DFT results

Calculations on one HF molecule in BPSG oxide with atomic ratios B/Si = 3/14 and P/Si = 2/14 (simulation cell Si28B6P4O75) with transition-state theory on rev-vdW-DF2 on r2SCAN+rVV10 geometries (remark: not checked against measurements; the glass is a bond-switching model; may hold only below about 10^1 Pa; for the intact gas, which may also react with the glass; uncertain by an order of magnitude or more; a real film may be far more permeable) yield a log10 of the permeability coefficient in mol/(m·s·Pa) at infinite dilution and 25 °C, median over 5 simulation cells of -15.4.
Calculations on one N2 molecule in Si36F8O68 model of FSG (SiOF) containing 7 atom % F (closest guest–host pair N···F at 2.69 Å, in one cell's bottleneck centred 2.49 Å from the nearest atom of the glass without the guest) with transition-state theory on r2SCAN+rVV10 (remark: not checked against measurements; the glass is a bond-switching model; uncertain by an order of magnitude or more; a real film may be far more permeable) yield a log10 P at 25 °C for that cell (dilute-gas permeability P in mol/(m·s·Pa)) of -17.9, a log10 P at 200 °C for that cell (dilute-gas permeability P in mol/(m·s·Pa)) of -16.6, a log10 P at 400 °C for that cell (dilute-gas permeability P in mol/(m·s·Pa)) of -15.9 and a log10 P at 900 °C for that cell (dilute-gas permeability P in mol/(m·s·Pa)) of -15.1.
Calculations on one Ar atom in porous low-k organosilicate glass (SiCOH) with two methyl groups per three Si atoms (simulated as Si27C18O45H54) (closest guest–host pair Ar···H at 2.98 Å, in one cell's bottleneck centred 2.87 Å from the nearest atom of the glass without the guest) with transition-state theory on r2SCAN+rVV10 (remark: not checked against measurements; the glass is a bond-switching model; may be far too high, as there is hardly a barrier; the top is approximate, as no saddle converged; uncertain by an order of magnitude or more; a real film may be far more permeable) yield a log10 P at 25 °C for that cell (dilute-gas permeability P in mol/(m·s·Pa)) of -11.3, a log10 P at 200 °C for that cell (dilute-gas permeability P in mol/(m·s·Pa)) of -11.7 and a log10 P at 400 °C for that cell (dilute-gas permeability P in mol/(m·s·Pa)) of -12.0.
Calculations on one triplet O2 molecule in amorphous-phase Si2N2O (at one cell's bottleneck, in a ring of 6 Si, 5 N and 1 O atoms, centred 1.85 Å from the nearest atom of the undisturbed glass, closest contact O to N 2.36 Å) with transition-state theory on r2SCAN+rVV10 (remark: not checked against measurements; a learned potential made the glass; the search can miss sites where the gas takes an electron or reacts; for the intact gas, which may also react with the glass; uncertain by an order of magnitude or more; a real film may be far more permeable) yield a log10 P at 25 °C for that cell (dilute-gas permeability P in mol/(m·s·Pa)) of -65.7, a log10 P at 200 °C for that cell (dilute-gas permeability P in mol/(m·s·Pa)) of -47.2, a log10 P at 400 °C for that cell (dilute-gas permeability P in mol/(m·s·Pa)) of -37.8 and a log10 P at 900 °C for that cell (dilute-gas permeability P in mol/(m·s·Pa)) of -28.2.
With transition-state theory on r2SCAN on r2SCAN+rVV10 geometries, we obtain for one HCl molecule in amorphous-phase SiO2 (remark: not checked against measurements; a learned potential made the glass; may hold only below about 10^5 Pa; uncertain by an order of magnitude or more; a real film may be far more permeable) a log10 of the permeability coefficient in mol/(m·s·Pa) at infinite dilution and 25 °C, median over 5 simulation cells of -41.4.
With transition-state theory on r2SCAN+rVV10, we obtain for one H2O molecule in Si22C22O33H66 supercell representing low-k OSG (SiCOH) with one terminal methyl per Si (closest guest–host pair H···O at 1.94 Å, in one cell's bottleneck centred 1.62 Å from the nearest atom of the glass without the guest) (remark: not checked against measurements; the glass is a bond-switching model; uncertain by an order of magnitude or more; a real film may be far more permeable) a log10 P at 200 °C for that cell (dilute-gas permeability P in mol/(m·s·Pa)) of -13.9 and a log10 P at 400 °C for that cell (dilute-gas permeability P in mol/(m·s·Pa)) of -14.1.
With transition-state theory on rev-vdW-DF2 on r2SCAN+rVV10 geometries, we obtain for one HCl molecule in a-SiO2 (1 OH per 6 Si, Si36O75H6 supercell) (remark: not checked against measurements; the glass is a bond-switching model; may hold only below about 10^5 Pa; uncertain by an order of magnitude or more; a real film may be far more permeable; in some cells the top is approximate, as no saddle converged, or a lower path may be missing) a log10 of the permeability coefficient in mol/(m·s·Pa) at infinite dilution and 25 °C, median over 5 simulation cells of -28.5.
With transition-state theory on r2SCAN+rVV10, we obtain for one NH3 molecule in amorphous SiBCN with 8% H (modelled as Si28B24N54C8H10) (at one cell's bottleneck, in a ring of 6 Si, 3 B, 2 C and 7 N atoms, centred 1.44 Å from the nearest atom of the undisturbed glass, closest contact N to H 1.99 Å) (remark: not checked against measurements; the glass is a bond-switching model; may hold only below about 10^-8 Pa; for the intact gas, which may also react with the glass; uncertain by an order of magnitude or more; a real film may be far more permeable) a log10 P at 25 °C for that cell (dilute-gas permeability P in mol/(m·s·Pa)) of -27.3.
With transition-state theory on r2SCAN+rVV10, we obtain for one Ar atom in H12Si108 model of a-Si:H with 10% H (passing through the 12-membered silicon ring at one cell's bottleneck, centered 1.52 Å from the nearest atom of the glass before gas insertion, closest approach Ar to H 2.39 Å) (remark: not checked against measurements; a learned potential made the glass; bonds of the glass change; uncertain by an order of magnitude or more; a real film may be far more permeable) a log10 P at 25 °C for that cell (dilute-gas permeability P in mol/(m·s·Pa)) of -90.2, a log10 P at 200 °C for that cell (dilute-gas permeability P in mol/(m·s·Pa)) of -62.1 and a log10 P at 400 °C for that cell (dilute-gas permeability P in mol/(m·s·Pa)) of -47.8.
With transition-state theory on r2SCAN+rVV10, we obtain for one CH4 molecule in Si40C44H60 model of a-SiC:H at 42 at% H (remark: not checked against measurements; the glass is a bond-switching model; uncertain by an order of magnitude or more; a real film may be far more permeable; in some cells a lower path may be missing) a log10 of the permeability coefficient in mol/(m·s·Pa) at infinite dilution and 25 °C, median over 5 simulation cells of -59.9, a log10 of the permeability coefficient in mol/(m·s·Pa) at infinite dilution and 200 °C, median over 5 simulation cells of -43.5 and a log10 of the permeability coefficient in mol/(m·s·Pa) at infinite dilution and 400 °C, median over 5 simulation cells of -35.1.
Calculations on one HCl molecule in amorphous silicon oxycarbide with 9% C and no H (modelled as Si42C10O64) (at one cell's bottleneck, in a ring of 9 Si and 9 O atoms, centred 2.43 Å from the nearest atom of the undisturbed glass, closest contact H to O 2.16 Å) with transition-state theory on r2SCAN+rVV10 (remark: not checked against measurements; the glass is a bond-switching model; may hold only below about 10^4 Pa; for the intact gas, which may also react with the glass; the top is approximate, as no saddle converged; uncertain by an order of magnitude or more; a real film may be far more permeable) yield a log10 P at 25 °C for that cell (dilute-gas permeability P in mol/(m·s·Pa)) of -26.2.
Calculations on one HF molecule in a-C:H with a hydrogen content of 36 at.% (simulation cell C96H54) (in one cell's bottleneck window, ringed by 24 C atoms, centered 1.69 Å from the nearest glass atom before guest insertion, minimum H–C separation 1.76 Å) with transition-state theory on r2SCAN+rVV10 (remark: not checked against measurements; the glass is a bond-switching model; may hold only below about 10^2 Pa; uncertain by an order of magnitude or more; a real film may be far more permeable) yield a log10 P at 25 °C for that cell (dilute-gas permeability P in mol/(m·s·Pa)) of -18.6.
Calculations on one N2 molecule in Si32C16O48H32 supercell representing OSG (SiCOH) with one CH2 bridge per three oxygen bridges with transition-state theory on r2SCAN+rVV10 (remark: not checked against measurements; the glass is a bond-switching model; uncertain by an order of magnitude or more; a real film may be far more permeable; in some cells the top is approximate, as no saddle converged) yield a log10 of the permeability coefficient in mol/(m·s·Pa) at infinite dilution and 25 °C, median over 5 simulation cells of -24.3, a log10 of the permeability coefficient in mol/(m·s·Pa) at infinite dilution and 200 °C, median over 5 simulation cells of -20.7 and a log10 of the permeability coefficient in mol/(m·s·Pa) at infinite dilution and 400 °C, median over 5 simulation cells of -18.8.
Calculations on one Ar atom in amorphous SiOCN with 11% H (modelled as Si40O40N18C10H14) (at one cell's bottleneck, in a ring of 9 Si, 2 C, 4 N and 3 O atoms, centred 1.92 Å from the nearest atom of the undisturbed glass, closest contact Ar to H 2.41 Å) with transition-state theory on r2SCAN+rVV10 (remark: not checked against measurements; the glass is a bond-switching model; may hold only below about 10^5 Pa; uncertain by an order of magnitude or more; a real film may be far more permeable) yield a log10 P at 25 °C for that cell (dilute-gas permeability P in mol/(m·s·Pa)) of -34.8.
Calculations on one H2O molecule in phosphosilicate glass with one P to eight Si (modelled as Si32P4O74) (at one cell's bottleneck, in a ring of 6 Si, 1 P and 7 O atoms, centred 2.32 Å from the nearest atom of the undisturbed glass, closest contact H to O 2.05 Å) with transition-state theory on r2SCAN+rVV10 (remark: not checked against measurements; the glass is a bond-switching model; one of the path's saddles is unconfirmed, so the barrier may be too low; uncertain by an order of magnitude or more; a real film may be far more permeable) yield a log10 P at 200 °C for that cell (dilute-gas permeability P in mol/(m·s·Pa)) of -15.8, a log10 P at 400 °C for that cell (dilute-gas permeability P in mol/(m·s·Pa)) of -15.5 and a log10 P at 900 °C for that cell (dilute-gas permeability P in mol/(m·s·Pa)) of -15.0.
Calculations on one H2O molecule in hydrogenated amorphous silicon nitride (a-SiN:H, 20 at.% H, Si44N62H26 supercell) (single-cell bottleneck in a ring containing 9 silicon and 9 nitrogen atoms, center-to-nearest-atom distance 1.4 Å in the pristine glass, closest approach 1.49 Å between H and N) with transition-state theory on r2SCAN+rVV10 (remark: not checked against measurements; the glass is a bond-switching model; may hold only below about 10^1 Pa; for the intact gas, which may also react with the glass; uncertain by an order of magnitude or more; a real film may be far more permeable) yield a log10 P at 25 °C for that cell (dilute-gas permeability P in mol/(m·s·Pa)) of -33.0.